First-principles data

| formula | case | functional | Mn Hirshfeld charge [e] | Mn Hirshfeld spin population |
|---|---|---|---|---|
| gaseous MnCp(CO)(OH2)⁻ | quartet, in loosely held pieces, anion of: aqua(carbonyl)(cyclopentadienyl)manganese | ωB97X-D3(BJ) | 0.06 | 3.52 |